Simulation summary

Al on Y's site next to N on O's site in cubic Y2O3 (Ia-3) (charge +3, C1 symmetry, local vibrational mode: the 6th highest of 6) was studied in r²SCAN (remark: may lie within the host's longitudinal optical band), where its angular deviation from ⟨111⟩ of the motion of the nitrogen atom in the defect equals 5 degrees.